Calculated properties

## LaCuTeS [P21/c], electrons
HSE06 + SOC results
highest power factor over relaxation time (300 K): 4.1 ×10¹⁰ W/(m K² s)
highest power factor over relaxation time (600 K): 11 ×10¹⁰ W/(m K² s)
highest power factor over relaxation time (900 K): 18 ×10¹⁰ W/(m K² s)

## BaCu2SnSeS3 [P1], at 300 K
r²SCAN+rVV10 results
frequency below which heat is carried (50%): 32 cm-1
frequency below which heat is carried (90%): 74 cm-1

## alpha-vanadium oxysulfate
r²SCAN+U+rVV10 results
isochoric specific heat at 298 K: 0.673 J/(g K)

## InPS4 [I-4, #82]
r²SCAN results
isochoric specific heat at 298 K: 0.468 J/(g K)

## Zn2In2O5 [R3m]
r²SCAN results
switching barrier upper bound: 126 meV/atom
polar well depth upper bound: 112 meV/atom
ideal switching field upper bound: 4884 MV/cm
non-polar reference's energy above the crystal: 112 meV/atom

## ordered Mg0.5Hg0.5S [Pmc2_1, #26], at 300 K
r²SCAN results
lattice thermal conductivity: 1.7 W/(m K)
isotopically pure lattice thermal conductivity: 1.7 W/(m K)
lattice thermal conductivity in 100 nm grains: 1.3 W/(m K)
lattice thermal diffusivity: 1.1 mm²/s
isochoric heat capacity: 1.55 MJ/(m³ K)
heat capacity weighted anharmonic linewidth percent of frequency: 3.6

## Zr15VO32 [P1, #1]
HSE06 results
electronic permittivity: 4.58
refractive index: 2.14
birefringence: 0.067
reflectance below the gap: 0.132
electronic polarisability: 73.2 Å³ per formula unit

## Rh2Si [Pnma, #62]
r²SCAN results
mean on site force constant (Rh): 197 N/m
mean on site force constant (Si): 159 N/m